Simulation summary

- Sr₂LaAg₆ [P6/mmm]: hybrid DFT (HSE06) density of states within about 0.2 eV of the Fermi level 0.442 states/eV per atom